DFT results

Calculations on the complex formed by Sc incorporated on the Al sublattice and a N self-interstitial in wurtzite AlN (charge +1, spin 1, about Cs symmetry, nucleus: N with 1 N at 1.26 Å, 2 Al at 1.91 Å and 1 Sc at 2.44 Å, part of the defect, 1.26 Å from the atom with the most spin) with DD-PBE0 on HSE06 geometries yield an isotropic ¹⁴N hyperfine coupling a of 8.08 MHz, an axial ¹⁴N hyperfine coupling b (A∥ = a + 2b) of -9.77 MHz, a quadrupole coupling eQVzz/h of ¹⁴N of -1.37 MHz and a net spin on the atom (in its Voronoi cell) of 0.694 electrons.
With r2SCAN on HSE06 geometries, we obtain for the complex formed by Ca incorporated on the Ga sublattice and Fe incorporated on the Ga sublattice in wurtzite GaN (P63mc) (charge -1, spin 5/2, about Cs symmetry, nucleus: N with 1 Fe at 1.89 Å, 2 Ga at 1.89 to 1.90 Å and 1 Ca at 2.23 Å, 1.89 Å from the atom with the most spin) (remark: in a test radical the isotropic part was over 25% off the all-electron value) an isotropic ¹⁴N hyperfine coupling a of 7.74 MHz and an axial ¹⁴N hyperfine coupling b (A∥ = a + 2b) of -0.95 MHz.
Calculations on Zn incorporated on the B sublattice in c-BN (charge 0, spin 1/2, about C3v symmetry, nucleus: N with 4 B at 1.56 to 1.57 Å, 2.38 Å from the atom with the most spin, mean of 3 alike) with PBEsol on HSE06 geometries yield an isotropic ¹⁴N hyperfine coupling a of 3.19 MHz, an axial ¹⁴N hyperfine coupling b (A∥ = a + 2b) of 2.74 MHz, a quadrupole coupling eQVzz/h of ¹⁴N of 0.27 MHz and a net spin on the atom (in its Voronoi cell) of 0.043 electrons.